{"compound": "O-precovered Ru(0001) (0.25 ML, hcp sites, 2×2)", "system": "surface Ru atom (bonded to 9 Ru, and to I of the adsorbate; 1.2 Å below the adsorbate-free surface's top heavy atom; one of 5 alike) beside reacted TiI4 (split into ITi (on O and Ru) and 3 × I (on Ru)), adsorbed at an areal density of 0.99/nm²", "method": "r2SCAN on r2SCAN+rVV10 geometries", "remark": "other products may be lower", "ground-state q_Bader(Ru) [e]": 0.09, "net Bader charge of the core-ionized ruthenium atom, core-hole charge included [e]": -0.21, "spread of initial-state Ru 3d5/2 binding-energy shifts over like sites (maximum minus minimum) [eV]": 0.18}